Formula, System, Theory, Remark, Result
C interstitial near the SiO2/4H-SiC(1-100) interface, "1.0 Å into the amorphous SiO2 from interface 2, bonded to 1 C + 1 O at charge +2, bonded to 1 C + 1 O + 1 Si at charge -2, Fermi level at the VBM of 4H-SiC, against graphite", HISS, one site in one model; includes a wider rearrangement of the stack; the defect moves or rebonds away from this site; not converged with the cell's size; not checked against measurements, "ΔEf, charge state 0 1.24 eV"
wurtzite AlN co-doped with Be (4.17% of cation sites) and Ge (4.17% of cation sites), "fully relaxed, one Al44Be2Ge2N48 SQS, uniform switching through the layered hexagonal (P6_3/mmc) structure", PBEsol, the same calculation in r2SCAN+rVV10 missed its lab check; real films switch at far lower fields, "theoretical intrinsic coercivity from the steepest slope of the polarization-reversal path, forward 28.5 MV/cm; ideal coercive field from the steepest point of the switching energy profile, backward 28.9 MV/cm"
amorphous In-Zn-O with In:Zn = 1:3, "Zn atom (neighbours O at 1.95, 1.95, 2.00 and 2.10 Å; nearest metal Zn at 2.86 Å; 2.65 Å from the defect) at an O vacancy (charge +2; the missing O was bonded to 2 In and 1 Zn; nearest metals In at 2.4 Å, In at 2.4 Å, Zn at 2.7 Å, Zn at 3.0 Å and Zn at 3.4 Å)", LAK ΔSCF on r2SCAN geometries, "not checked against measurements; a learned potential made the glass; without the cell's charged background, about 0.2 eV higher per unit of positive charge", core-electron binding energy shift ΔCEBE of Zn 2p from the Zn mean in the defect-free film 0.14 eV
S diffusion along the coincidence interface of Ru(0001) with N-terminated TiN(111), "matched at 16:13 surface cells, rotated by 13.9°, TiN strained by 0.3% and 0.3%", PBEsol, the same calculation in r2SCAN missed its lab check; an idealized interface, "diffusion activation energy along [2-1-10], including any defect formation 2.89 eV; diffusion activation energy along [01-10], including any defect formation 2.89 eV; activation energy difference relative to bulk diffusion, along the easiest direction -0.34 eV; minimum Qgb plus segregation energy, relative to lattice diffusion -2.05 eV"